Simulation summary

Calculations on TiAgAl (P3m1) with r2SCAN yield a calculated energy gap of 0.00 eV.